{"formula": "adsorbed SiCl4 on clean NiAl(110)", "case": "coverage 1.08 per nm², intact", "xc": "r2SCAN+rVV10", "remark": "at best metastable, as a reacted form is lower in r2SCAN+rVV10", "minimum non-bonding separation of adsorbate Cl from surface Al [Å]": 3.71, "largest change in silicon-chlorine bond length on adsorption [Å]": 0.004}